Simulation summary

Within DFT (PBEsol), AlInN₄Sc₂ in R3m is found to have a lowest optical phonon at the zone centre (negative if imaginary) of 112.0 cm⁻¹, a mean electronic relative permittivity of 9.081 and a long-wavelength refractive index (mean over directions) of 3.014.

PtTa in P4/mmm was studied in DFT (PBEsol), where its density of states within about 0.2 eV of the Fermi level equals 0.556 states/eV per atom, its mean Fermi velocity equals 6.295 10⁵ m/s, its shear modulus (Hill average) equals 130.4 GPa, its Young's modulus (Hill average) equals 337.6 GPa, its elastic constant C11 equals 504.1 GPa and its elastic constant C12 equals 109.5 GPa.